Simulation summary

Formula	Case	Theory	Mean length of the stretching bonds [Å]
α-cristobalite SiO2(101) with 4.9 single silanols per nm²	band of the Si-O stretch of OH bonded to Si (mixed with the motion of the slab's own bonds; bend of OH bonded to Si; the higher in wavenumber of 2 such; one mode per cell) at the reacting site before the step O-MoCl4* + H2O → O-MoCl3(OH)* + HCl (earlier: MoCl5 binds at O-H and loses Cl as HCl), 1.6 nm² cell	rev-vdW-DF2	1.636